First-principles data

Compound; Case; Theory; Remark; Harm. freq. [cm^-1]
zinc-blende ZnS(110) with 1 ML of H₂S (one per surface Zn), one-third dissociated into SH and H; "loss peak (mostly the S-H stretch of weakly hydrogen-bonded SH2 bonded to Zn; the lower in wavenumber of 2 such) in the infrared difference spectrum (after less before, reacting groups only, field normal to the surface, 20 cm-1 line width) of the step S-H* + SiMe3(NMe2) → S-SiMe3* + HNMe2, 1.2 nm² cell"; r²SCAN+rVV10; the product may have lower forms; 2397